Calculated properties

Calculations on a freestanding (111) thin film (t = 1.86 nm) of nickel disilicide (No. 225) (18 atomic layers, both faces Si-terminated and cut 0.78 Å above the next Ni layer) with PBEsol on rescaled r2SCAN geometries yield an electronic density of states at the Fermi energy, N(E_F) of 0.336 states/(eV atom). With r2SCAN on PBEsol geometries, we obtain for anti-site disordering in palladium silicide (No. 189) (long-range order parameter 0.50, where 1 is ordered and 0 random) (remark: the lattice partly rebuilt itself on relaxing; a cell changed shape, which a film might not allow) an electronic density of states at the Fermi energy, N(E_F) of 0.31 states/(eV atom) and a per-atom energy increase over the pristine crystal of 0.199 eV/atom. Calculations on a free-standing 1.06 nm diameter [100] nanowire of Nb (Im-3m) (16 atoms per repeat) with RPBE on rescaled r2SCAN geometries (remark: run without spin, though it may be magnetic) yield an electronic density of states at the Fermi energy, N(E_F) of 1.36 states/(eV atom). With RPBE on rescaled r2SCAN geometries, we obtain for a suspended 0.98 nm diameter [110]-oriented nanowire of rhodium aluminide (No. 221) (24 atoms per repeat, as Al12Rh12) an electronic density of states at the Fermi energy, N(E_F) of 0.348 states/(eV atom). With LDA on PBEsol geometries, we obtain for amorphous Ta30Al45N25 (melt-quenched) (remark: a learned potential made the glass) a Fermi-level density of states of 0.37 states/(eV atom). Calculations on amorphous Sc₂₀Al₈₀ (a-Sc₂₀Al₈₀) (melt-quenched) with PBEsol (remark: a learned potential made the glass) yield a Fermi-level density of states of 0.51 states/(eV atom). Calculations on a freestanding (110) thin film (t = 0.68 nm) of iridium (No. 225) (5 atomic layers, with 9.5 O atoms/nm² adsorbed in an ordered layer on the top face) with PBEsol + non-self-consistent spin-orbit coupling on rescaled r2SCAN geometries yield a Fermi-level DOS normalized per conductor atom of 1.28 states/(eV atom). With PBEsol on rescaled r2SCAN geometries, we obtain for a freestanding (100) thin film (t = 1.22 nm) of PtAl (No. 198) (10 atomic layers, both faces Al/Pt-terminated and cut 0.92 Å above the next Al/Pt layer) an electronic density of states at the Fermi energy, N(E_F) of 0.227 states/(eV atom).